Computed values

NbV3Ir4 [I4/mmm] by BEEF-vdW (remark: doubtful: it includes the strain energy of another functional's geometry) → energy of mixing from NbIr and VIr in the P4/mmm structure 25.01 meV/atom